Simulation summary

amorphous In-Ga mixed oxide with a molar In-to-Ga ratio of 3:1, O atom (neighbours Ga at 1.94 Å (which has 6 O), In at 2.06 Å (6 O), In at 2.12 Å (6 O)), no defects, quench #4, broadening = 1 eV, energy calibrated to expt. ZnO peak by r²SCAN with half a core hole (remark: not checked against measurements; a learned potential made the glass) → cross section at the 1st of 5 maxima in the O K-edge NEXAFS spectrum 0.79 Mb, O K-edge XAS intensity at the top of peak 2 of 5 (as a cross section) 0.84 Mb, oxygen K-edge X-ray absorption cross section at peak 3 of 5 0.88 Mb, O K-edge absorption cross section at the 4th of 5 peaks 0.91 Mb, O K-edge absorption cross section at the 5th of 5 peaks 0.59 Mb
amorphous In-Ga-Zn-O (In:Ga:Zn = 5:1:6), O atom (neighbours Zn at 2.00 Å (which has 4 O), In at 2.04 Å (4 O), Zn at 2.05 Å (4 O)), no defects, quench #4, broadening = 1 eV, energy calibrated to expt. ZnO peak by r²SCAN with half a core hole (remark: not checked against measurements; a learned potential made the glass) → cross section at the 1st of 3 maxima in the O K-edge NEXAFS spectrum 1.05 Mb, O K-edge XAS intensity at the top of peak 2 of 3 (as a cross section) 0.94 Mb, oxygen K-edge X-ray absorption cross section at peak 3 of 3 0.51 Mb
amorphous In-Ga-Zn-O (In:Ga:Zn = 2:1:2), O atom (neighbours Zn at 1.98 Å (which has 4 O), Zn at 2.03 Å (4 O), In at 2.18 Å (6 O), In at 2.23 Å (6 O)), no defects, quench #2, broadening = 1 eV, energy calibrated to expt. ZnO peak by r²SCAN with half a core hole (remark: not checked against measurements; a learned potential made the glass) → cross section at the 1st of 2 maxima in the O K-edge NEXAFS spectrum 1.04 Mb, O K-edge XAS intensity at the top of peak 2 of 2 (as a cross section) 1.13 Mb
amorphous In-Ga-Zn oxide (In:Ga:Zn = 1:3:6), O atom (neighbours Zn at 1.92 Å (which has 4 O), Zn at 1.94 Å (5 O), In at 2.08 Å (5 O)), defect-free, quenched sample 2, 1 eV broadening, energy scale calibrated to ZnO's measured peak by r²SCAN with a full core hole (remark: not checked against measurements; a learned potential made the glass) → cross section at the 1st of 2 maxima in the O K-edge NEXAFS spectrum 1.10 Mb, O K-edge XAS intensity at the top of peak 2 of 2 (as a cross section) 0.43 Mb